Calculated properties

Compound  Symmetry  System  Method  Remark  Result
HZO  Pc  N(O)-Sc(Hf) pair, polar orthorhombic phase, Hf and Zr in alternate (001) planes, charge +3, spin 1/2, on the O site with 2 Hf and 1 Zr at a mean 2.11 Å, about C1 symmetry, nucleus: O with 2 Hf at 2.12 to 2.21 Å and 2 Zr at 2.14 to 2.30 Å, 2.53 Å from the atom with the most spin  r2SCAN on HSE06 geometries  in a test radical the isotropic part was over 25% off the all-electron value  isotropic hyperfine parameter a for ¹⁷O -6.50 MHz; anisotropic part b of the ¹⁷O hyperfine interaction (A∥ = a_iso + 2b) -3.61 MHz
monoclinic ZrO2  P21/c  Ge on Zr's site next to Ta on Zr's site, charge 0, spin 1/2, about C1 symmetry, nucleus: O with 3 Zr at 2.09 to 2.18 Å, 2.54 Å from the atom with the most spin  HSE06  this charge is never the stable one  isotropic hyperfine parameter a for ¹⁷O -37.6 MHz; anisotropic part b of the ¹⁷O hyperfine interaction (A∥ = a_iso + 2b) -5.51 MHz; quadrupolar coupling constant χ of oxygen-17 -1.16 MHz; EFG asymmetry parameter η 0.10; Voronoi spin population of the atom 0.046 electrons; s-projected spin magnetization within the atom's PAW sphere 0.004 electrons
α-alumina  -  Cl(O)-Ga(Al) pair, charge +2, spin 1/2, about C1 symmetry, nucleus: O with 4 Al at 1.90 to 2.10 Å, 2.34 Å from the atom with the most spin  DD-PBE0 on HSE06 geometries  -  isotropic hyperfine parameter a for ¹⁷O -46.5 MHz; anisotropic part b of the ¹⁷O hyperfine interaction (A∥ = a_iso + 2b) -51.1 MHz; quadrupolar coupling constant χ of oxygen-17 -3.59 MHz; Voronoi spin population of the atom 0.300 electrons
monoclinic hafnium oxide  P21/c  Sn(Hf)-Cu(i) pair, charge 0, spin 1/2, about C1 symmetry, nucleus: O with 2 Hf at 2.02 to 2.10 Å and 1 Sn at 2.15 Å, 2.15 Å from the atom with the most spin  PBEsol on HSE06 geometries  this charge is never the stable one  isotropic hyperfine parameter a for ¹⁷O -74.5 MHz; anisotropic part b of the ¹⁷O hyperfine interaction (A∥ = a_iso + 2b) -11.6 MHz; quadrupolar coupling constant χ of oxygen-17 1.72 MHz; Voronoi spin population of the atom 0.079 electrons